Computed values

TlPd$_{2}$Na [P6$_{3}$/mmc] was studied in r2SCAN, where its density ρ equals 9.22 g/cc, its formation energy with respect to competing phases equals 28 meV atom⁻¹ and its DOS at the Fermi level equals 0.31 per eV per atom.

Al$_{9}$Mn$_{8}$Si$_{7}$ [P4mm] was studied in r2SCAN, where its density ρ equals 5.00 g/cc, its formation energy with respect to competing phases equals 16 meV atom⁻¹, its cohesive energy (E$_{coh}$) equals 4.08 eV per atom and its DOS at the Fermi level equals 0.05 per eV per atom.